1. BiO₆Pb₂Sc in R3̄: WC (remark: doubtful: it includes the strain energy of another functional's geometry) formation energy -1.64 eV atom⁻¹